Computed values

With DFT-PBEsol, we obtain for the band of the antisymmetric deformation of CH3 bonded to O (3 modes per cell) at the reacting site after the step Si-H* + Si(nPr)(OMe)3 → Si-Si(nPr)(OMe)2* + MeOH on Si(100)-(2×1), with one H on each dimer atom (1.2 nm² cell) (remark: the product may have lower forms) a harmonic wavenumber (intensity-weighted mean) of 1416 cm-1.
With r²SCAN+rVV10, we obtain for the band of the Si-H stretch of SiH3 bonded to O (the lower in wavenumber of 2 such; one mode per cell) at the reacting site before the step O-H* + O-SiH3* → (O)2SiH2* + H2 (earlier: SiH3(NiPr2) binds at O-H and loses NiPr2 as HNiPr2) on a-SiO₂ (4.1 OH/nm²) (1.5 nm² cell) (remark: such values missed their lab check in r2SCAN+rVV10; one small patch, and a learned potential made the glass) a harmonic wavenumber of 2211 cm-1, an anharmonic wavenumber (Morse estimate) of 2132 cm-1 and a harmonic wavenumber with D in place of H of 1582 cm-1.